DFT results

BaTe3 (P-421m), gap: HSE06, wavelength: 589, thickness: 500
functional: r2SCAN with spin-orbit coupling, by independent particles and with the shift to HSE06's gap
polarization anisotropy of the absorption onset with spin-orbit coupling: 0.06 eV
absorption coefficient α at λ = 589 nm (SOC included): 12.10 per μm
maximum theoretical photovoltaic efficiency of a 500 nm thick absorber layer including spin-orbit coupling: 25.4 %
ε_∞ (IPA+SOC): 10.47

Ga2Sr3O6 (I4/mmm), gap: HSE06, wavelength: 589, thickness: 500
functional: r2SCAN with spin-orbit coupling, by independent particles and with the shift to HSE06's gap
polarization anisotropy of the absorption onset with spin-orbit coupling: 0.39 eV
absorption coefficient α at λ = 589 nm (SOC included): 0 per μm
maximum theoretical photovoltaic efficiency of a 500 nm thick absorber layer including spin-orbit coupling: 0.8 %
ε_∞ (IPA+SOC): 3.56
Abbe number including spin–orbit coupling: 27.8